DFT results

The Mn<sub>In</sub> defect in zinc-blende indium phosphide (F-43m, No. 216) (growth conditions chosen to minimise the dopant's formation energy, chemical potentials of -1.05 eV (Mn) and -0.48 eV (In) referenced to the elements) was studied in r2SCAN+rVV10 with HSE06 band edges (remark: not checked against measurements), where its formation energy at the VBM for charge state 0 equals 1.41 eV, its formation energy at the VBM for charge state -1 equals 1.67 eV and its energy of defect formation with the Fermi level at the gap centre equals 0.96 eV. Within r2SCAN with HSE06 band edges, the Ge<sub>Mg</sub> defect in rutile magnesium fluoride (growth conditions chosen to minimise the dopant's formation energy, chemical potentials of 0 eV (Ge) and -4.7 eV (Mg) referenced to the elements) (remark: not checked against measurements) is found to have a formation energy at the VBM for charge state +1 of -2.57 eV, a formation energy at the VBM for charge state 0 of 1.53 eV, a formation energy at the VBM for charge state -1 of 10.39 eV, a formation energy at the VBM for charge state -2 of 20.09 eV and an energy of defect formation with the Fermi level at the gap centre of 1.53 eV. Within r2SCAN with HSE06 band edges, the C<sub>i</sub> defect in cubic zinc selenide (under the most favourable growth conditions for the dopant, Δμ_C = 0 eV relative to the elemental phase) (remark: a lower state may be missing; the defect may not keep this charge in a larger cell; not checked against measurements) is found to have a formation energy at the VBM for charge state +3 of 4.41 eV. P on Zr's site in ZrSiO4 (I41/amd) (in the growth that favours it most, with chemical potentials relative to the elements of 0 eV for P and -4.62 eV for Zr) was studied in r2SCAN with HSE06 band edges (remark: an unsure finite-size correction; not checked against measurements), where its formation energy at the VBM for charge state -3 equals 21.11 eV. Within r2SCAN+rVV10 with HSE06 band edges, interstitial O in alpha-GeSe (Pnma) (in the growth that favours it most, with chemical potentials relative to the elements of -2.85 eV for O) (remark: a lower state may be missing; not checked against measurements) is found to have a formation energy at the VBM for charge state 0 of 1.40 eV, a formation energy at the VBM for charge state -1 of 2.65 eV, a formation energy at the VBM for charge state -2 of 3.33 eV and an energy of defect formation with the Fermi level at the gap centre of 1.40 eV. Within r2SCAN+rVV10 with HSE06 band edges, the N<sub>Se</sub> defect in 2H-molybdenum diselenide (growth conditions chosen to minimise the dopant's formation energy, chemical potentials of -1.03 eV (N) and -1.02 eV (Se) referenced to the elements) (remark: not checked against measurements) is found to have a formation energy at the VBM for charge state 0 of 1.75 eV, a formation energy at the VBM for charge state -1 of 2.02 eV and an energy of defect formation with the Fermi level at the gap centre of 1.32 eV. The Ca<sub>Dy</sub> defect in cubic dysprosia (Wyckoff site 8a, coordination number 6 with O ligands, mean distance 2.28 Å, optimal growth conditions for this dopant, elemental-referenced chemical potentials -5.31 eV (Ca) and -7.83 eV (Dy)) was studied in r2SCAN with HSE06 band edges + a polaron self-interaction correction (remark: the guest's 4f shell is frozen; not checked against measurements), where its formation energy at the VBM for charge state 0 equals 1.61 eV. Within r2SCAN+rVV10 with HSE06 band edges, the O<sub>Se</sub> defect in α-arsenic selenide (2-fold As-coordinated 4e site, d<sub>avg</sub> = 2.41 Å, growth conditions minimizing the formation energy, μ_O = -2.17 eV and μ_Se = -0.23 eV with the elemental references set to zero) (remark: a lower state may be missing; not checked against measurements) is found to have a formation energy at the VBM for charge state 0 of 0.44 eV and an energy of defect formation with the Fermi level at the gap centre of 0.44 eV. Within r2SCAN with HSE06 band edges, the Mo<sub>i</sub> defect in HfO<sub>2</sub> (hafnia) (Pca2<sub>1</sub>, No. 29) (under the most favourable growth conditions for the dopant, Δμ_Mo = 0 eV relative to the elemental phase) (remark: a lower state may be missing; not checked against measurements) is found to have a formation energy at the VBM for charge state +3 of -3.45 eV, a formation energy at the VBM for charge state +2 of -0.62 eV, a formation energy at the VBM for charge state +1 of 2.68 eV, a formation energy at the VBM for charge state 0 of 6.82 eV and an energy of defect formation with the Fermi level at the gap centre of 5.46 eV. The Cr<sub>La</sub> defect in A-type lanthana (growth conditions chosen to minimise the dopant's formation energy, chemical potentials of -4.63 eV (Cr) and -7.05 eV (La) referenced to the elements) was studied in r2SCAN with HSE06 band edges (remark: not checked against measurements), where its formation energy at the VBM for charge state +3 equals -3.67 eV, its formation energy at the VBM for charge state +2 equals -2.25 eV, its formation energy at the VBM for charge state +1 equals -0.59 eV, its formation energy at the VBM for charge state 0 equals 2.53 eV, its formation energy at the VBM for charge state -1 equals 5.71 eV and its formation energy at the VBM for charge state -2 equals 10.40 eV. Within r2SCAN with HSE06 band edges, the S<sub>O</sub> defect in Si<sub>2</sub>ON<sub>2</sub> (disilicon dinitride oxide) (Cmc2<sub>1</sub>, No. 36) (growth conditions chosen to minimise the dopant's formation energy, chemical potentials of -1.14 eV (S) and -4.66 eV (O) referenced to the elements) (remark: not converged with the cell's size; not checked against measurements) is found to have a formation energy at the VBM for charge state 0 of 0.62 eV, a formation energy at the VBM for charge state -1 of 7.08 eV, a formation energy at the VBM for charge state -2 of 12.57 eV and an energy of defect formation with the Fermi level at the gap centre of 0.62 eV. S on Se's site in wurtzite CdSe (P63mc) (in the growth that favours it most, with chemical potentials relative to the elements of -0.12 eV for S and 0 eV for Se) was studied in r2SCAN+rVV10 with HSE06 band edges (remark: not checked against measurements), where its formation energy at the VBM for charge state 0 equals 0.03 eV and its energy of defect formation with the Fermi level at the gap centre equals 0.03 eV. Within r2SCAN+rVV10 with HSE06 band edges, the Sc<sub>Sn</sub> defect in romarchite (tin monoxide) (growth conditions chosen to minimise the dopant's formation energy, chemical potentials of -5.4 eV (Sc) and 0 eV (Sn) referenced to the elements) (remark: an unsure finite-size correction; not checked against measurements) is found to have a formation energy at the VBM for charge state +1 of 1.75 eV and an energy of defect formation with the Fermi level at the gap centre of 1.89 eV. Within r2SCAN with HSE06 band edges + a hydrogenic model with r2SCAN's band mass, the Mg<sub>i</sub> defect in anatase (titanium dioxide) (under the most favourable growth conditions for the dopant, Δμ_Mg = -2.3 eV relative to the elemental phase) (remark: a lower state may be missing; not checked against measurements) is found to have a formation energy at the VBM for charge state +1 of -2.53 eV and a formation energy at the VBM for charge state 0 of 1.10 eV. Within r2SCAN+rVV10 with HSE06 band edges, the Gd<sub>W</sub> defect in 2H-tungsten disulfide (P6<sub>3</sub>/mmc, No. 194) (growth conditions chosen to minimise the dopant's formation energy, chemical potentials of -6.14 eV (Gd) and -2.74 eV (W) referenced to the elements) (remark: not converged with the cell's size; the guest's 4f shell is frozen; not checked against measurements) is found to have a formation energy at the VBM for charge state -1 of 4.46 eV and an energy of defect formation with the Fermi level at the gap centre of 3.67 eV. P on O's site in alpha-Al2O3 (R-3c) (with the pure elements as reservoirs) was studied in hybrid DFT (HSE06) (remark: not checked against measurements), where its formation energy at the VBM for charge state 0 equals 10.86 eV and its formation energy at the VBM for charge state -1 equals 15.24 eV. The Ca<sub>Ge</sub> defect in zinc-blende Ge<sub>0.5</sub>Si<sub>0.5</sub> (μ<sub>i</sub> = μ<sub>i</sub>(pure element) for every species) was studied in hybrid DFT (HSE06) (remark: not checked against measurements), where its formation energy at the VBM for charge state -2 equals 4.20 eV. The Si<sub>i</sub> defect in zinc-blende gallium arsenide (F-43m, No. 216) (under the most favourable growth conditions for the dopant, Δμ_Si = 0 eV relative to the elemental phase) was studied in r2SCAN with HSE06 band edges (remark: a lower state may be missing; the guest may have taken a host atom's site; not checked against measurements), where its formation energy at the VBM for charge state 0 equals 4.48 eV. Interstitial Cl in FeSi-type RuSi (P213) (in the growth that favours it most, with chemical potentials relative to the elements of -1.47 eV for Cl) was studied in r2SCAN with HSE06 band edges (remark: an unsure finite-size correction; a lower state may be missing; not checked against measurements), where its formation energy at the VBM for charge state +1 equals 8.33 eV and its energy of defect formation with the Fermi level at the gap centre equals 8.70 eV. Within hybrid DFT (HSE06), the Mo<sub>Al</sub> defect in YAl<sub>3</sub>N<sub>4</sub> (Cm, No. 8) (alloy with ordered site occupancy, 2a crystallographic site with 4 adjacent nitrogen atoms, 1.95 Å away on average, μ<sub>i</sub> set to the energy per atom of each pure element) (remark: a hybrid suits this metal reservoir poorly; not checked against measurements) is found to have a formation energy at the VBM for charge state -1 of 7.34 eV. The Sb<sub>P</sub> defect in B3 aluminum phosphide (growth conditions chosen to minimise the dopant's formation energy, chemical potentials of 0 eV (Sb) and -0.95 eV (P) referenced to the elements) was studied in r2SCAN with HSE06 band edges (remark: not converged with the cell's size; not checked against measurements), where its formation energy at the VBM for charge state +1 equals 0.32 eV. Interstitial Cl in rutile SnO2 (P42/mnm) (in the growth that favours it most, with chemical potentials relative to the elements of -1.2 eV for Cl) was studied in r2SCAN with HSE06 band edges (remark: a lower state may be missing; an unsure finite-size correction; not checked against measurements), where its formation energy at the VBM for charge state +3 equals 2.92 eV. Within r2SCAN+rVV10 with HSE06 band edges + a hydrogenic model with r2SCAN's band mass, the Mg<sub>In</sub> defect in zinc-blende indium arsenide (growth conditions chosen to minimise the dopant's formation energy, chemical potentials of -1.26 eV (Mg) and -0.66 eV (In) referenced to the elements) (remark: not checked against measurements) is found to have a formation energy at the VBM for charge state 0 of 0.84 eV. The As<sub>i</sub> defect in cubic perovskite STO (under the most favourable growth conditions for the dopant, Δμ_As = 0 eV relative to the elemental phase) was studied in r2SCAN with HSE06 band edges (remark: a lower state may be missing; an unsure finite-size correction; not checked against measurements), where its formation energy at the VBM for charge state +5 equals -4.92 eV.